{"formula": "AlRu", "sg": "Pm3̄m, No. 221", "case": "vacancy-assisted chromium migration, Al-site substitutional–vacancy pair, vacancy also on the Al site", "xc": "optB86b-vdW on r2SCAN geometries", "magnetic moment of Cr (at the transition state) [μB]": 0}